DFT results

According to r2SCAN+rVV10, CF3 on the Si(100)-(2×1):H surface, one H on every dimer atom (molecularly adsorbed at 0.85 per nm²) (remark: at best metastable, as a reacted form is lower in r2SCAN+rVV10; a bond of the surface opens) has a vacuum level shift on adsorption of 0.33 eV and a magnitude of the adsorbate's Hirshfeld spin moment of 0.05 μB.